## TbAgTe2 [P-421m]
r²SCAN+rVV10 results
stiffness coefficient c11: 69.7 GPa
stiffness coefficient c12: 33.6 GPa
stiffness coefficient c13: 38.6 GPa
stiffness coefficient c33: 64.5 GPa
stiffness coefficient c44: 27.4 GPa
stiffness coefficient c66: 39.2 GPa

## Sr2Co3RuGe4 [P-4m2]
r2SCAN results
stiffness coefficient c11: 171 GPa
stiffness coefficient c12: 38.0 GPa
stiffness coefficient c13: 47.8 GPa
stiffness coefficient c33: 94.6 GPa
stiffness coefficient c44: 61.5 GPa
stiffness coefficient c66: 64.1 GPa

## Ba2Sr3In2 [C2/m]
r2SCAN results
stiffness coefficient c46: -0.4 GPa

## KBaB5O9 [P21/c]
r2SCAN results
stiffness coefficient c44: 12.9 GPa
stiffness coefficient c55: 31.3 GPa
stiffness coefficient c66: 27.4 GPa
stiffness coefficient c15: -8.6 GPa
stiffness coefficient c25: -3.2 GPa
stiffness coefficient c35: -10.3 GPa

## C4H21NO6 [P21/m]
r²SCAN+rVV10 results
stiffness coefficient c44: 10.2 GPa
stiffness coefficient c55: 4.8 GPa
stiffness coefficient c66: 5.7 GPa
stiffness coefficient c15: 2.6 GPa
stiffness coefficient c25: -0.8 GPa
stiffness coefficient c35: -0.8 GPa

## VW7 [P4/mmm]
r2SCAN results
stiffness coefficient c11: 494 GPa
stiffness coefficient c12: 223 GPa
stiffness coefficient c13: 195 GPa
stiffness coefficient c33: 528 GPa
stiffness coefficient c44: 132 GPa
stiffness coefficient c66: 167 GPa

## CoAl2Si2 [C2/m]
r2SCAN results
stiffness coefficient c46: -17.4 GPa

## CaZn4Ge2 [P2/m]
r2SCAN results
stiffness coefficient c11: 156 GPa
stiffness coefficient c12: 17.8 GPa
stiffness coefficient c13: 44.2 GPa
stiffness coefficient c22: 148 GPa
stiffness coefficient c23: 41.2 GPa
stiffness coefficient c33: 139 GPa